DFT results

With PET-OMAD-S (machine-learned potential), we obtain for Cs₂Cu₂Cd₂Se₃S (space group Cm) a volume of 27.8 Å³ per atom. With r²SCAN, we obtain for the (110) surface of RbScO2 (space group I-42d) (6.3 Å film) an electron affinity of 1.34 eV. With GGA-PBEsol, we obtain for MnP-type platinum silicide a bulk modulus of 196 GPa. Calculations on Sb substituting for Ge in YGe (space group Pnma) (1 in 16) with DFT-LDA (remark: doubtful: it includes the strain energy of another functional's geometry) yield a substitution energy of 0.16 eV. Calculations on the (1 0 1) surface of Sc₅Cu₄Al (space group P4/mmm) (12.6 Å thin film) with DFT-LDA (remark: doubtful) yield a density of states within about 0.2 eV of the Fermi level of 0.941 states/eV per atom. Calculations on TaNb₂C₂ (space group R-3m) with r²SCAN yield a volume of 12.9 Å³ per atom. In the lab, SrSeO4 (P21/c) shows a formation enthalpy of -1143 kJ/mol (298 K). Calculations on SrSeO4 (space group I41/a) with MACE-MPA-0 (machine-learned potential) yield a formation energy of -1.85 eV per atom. With HSE, we obtain for a neutral missing Al atom in Sc₄Cu₂GaAl (space group R-3m) (supercell size: 32 atoms, reference: pure elements) (remark: doubtful: it includes the strain energy of another functional's geometry) a formation energy of 2.18 eV. With DFT-LDA, we obtain for Sr₂HfPt₄Ge₃ (space group C222) a density of states within about 0.4 eV of the Fermi level of 0.583 states/eV per atom. With r²SCAN, we obtain for the (1 1 0) surface of AuInSb (space group F-43m) (7.1 Å thin film) a mean distance to the nearest neighbour of 2.834 Å, a distance between the film's outermost nuclei of 4.965 Å and a shortest distance between two atoms of 2.740 Å. With r²SCAN, we obtain for CaLaIrCu (space group Amm2) a formation energy of -0.45 eV per atom. Calculations on Pd₈Al₂Sb (space group C2/m) with PET-MAD-S 1.6 (machine-learned potential) yield a shear modulus (Hill average) of 37.24 GPa, a Young's modulus (Hill average) of 102.5 GPa, a Poisson's ratio (Hill average) of 0.376, a longitudinal speed of sound in a polycrystal of 4.303 km/s, a transverse speed of sound in a polycrystal of 1.916 km/s and an elastic Debye temperature of 259.4 K.